Simulation summary

ordered ZnSe0.5Te0.5 in I-42d, #122, (110) slab, 14.5 Å slab by SOGGA (remark: doubtful: it includes the strain energy of another functional's geometry) => surface energy 0.38 J/m²
Pt4SrB in P6/mmm, #191, neutral Pt-site vacancy (VPt) (13-fold site), supercell of 36 atoms by r2SCAN+SOC => density of states within about 0.4 eV of the Fermi level 0.460 states/eV per atom